Calculated properties

crystal  space group  case  theory  remark  result
CaMg6Zn6  P6/mmm  neutral Ca-on-Zn antisite, 39-atom cell, from the pure elements  PBEsol  -  formation energy 1.27 eV
tetragonal YbCr₂Si₂  No. 139  -  r2SCAN  4f moments left out  net spin moment 0.11 Bohr magnetons per atom
monoclinic Ba₂SiTe₄  No. 11  -  rVV10  doubtful: it includes the strain energy of another functional's geometry  ΔH_f -1.03 eV atom⁻¹
trigonal Y₂RhGa₆  No. 147  point defect V_Y⁰, 27-atom supercell  r2SCAN  -  electronic density of states near the Fermi level (within about 0.4 eV) 0.468 states/eV per atom
monoclinic ScBi₂AlO₆  No. 14  -  r2SCAN  without LO-TO splitting  top zone-centre optical mode 671 1/cm
Ni₂GaP  -  thin (010)-oriented layer, thickness: approx. 8 Å, indexing: ordered cell, substitution: As for outermost P  PBEsol+DMFT  -  maximum PM-phase persistent d-shell moment 0.051 μB; instantaneous d-shell moment (maximum over sites) 1.004 μB; mass enhancement m*/m 1.175
tetragonal Cr₄Sn  No. 87  -  PBEsol  -  mean atomic volume 12.8 Å^3/atom
monoclinic CaIrB  No. 12  -  r²SCAN+SOC  -  calculated band-gap energy 0.00 eV
Ti2GaC  R3m  (11-20) surface, 4.6 Å film  HSE06  -  calculated band-gap energy 0.00 eV
orthorhombic NbWTi₂O₈  No. 35  -  SG4  -  electronic density of states near the Fermi level (within about 0.4 eV) 0.474 states/eV per atom
orthorhombic CaHOF  No. 31  -  r2SCAN  -  ΔH_f -2.84 eV atom⁻¹
orthorhombic PtPd₄Ag₂Au₂  No. 71  -  EAM (force field)  -  transverse wave speed c_T in a polycrystalline solid 1.690 km s⁻¹; Debye temperature from elastic wave velocities 227.3 K
B2 TiRu  -  point defect Hf_Ru, 1 in every 16 substituted  vdW-DF3-opt1  doubtful: it includes the strain energy of another functional's geometry  substitutional energy 2.60 eV
tetragonal Ti₂ZnAl  No. 123  point defect V_Al⁰, vs. pure elements, 32 atoms/cell  SevenNet-l3i5 (machine-learned potential)  -  formation energy 2.56 eV
Ti4AgCu3Al4  Amm2  neutral Ti vacancy (next to 2 Ag, 7 Al, 3 Cu and 4 Ti), 36-atom cell  SCAN+rVV10  -  electronic density of states near the Fermi level (within about 0.4 eV) 0.545 states/eV per atom; spin polarization near E_F 5.23 %; net spin magnetization integrated over the cell 14.29 μB; highest spin magnetic moment among all atomic sites 1.085 μB
orthorhombic KY₂MnO₅  No. 71  -  r2SCAN  -  lattice parameter a 3.728 Å; unit-cell edge length b 5.822 Å; cell length c 11.15 Å; ρ_calc 4.826 g/cm^3; average nearest-neighbor distance ⟨d_NN⟩ 2.173 Å; mean separation ⟨d⟩ between yttrium and its 7 closest neighbors 2.340 Å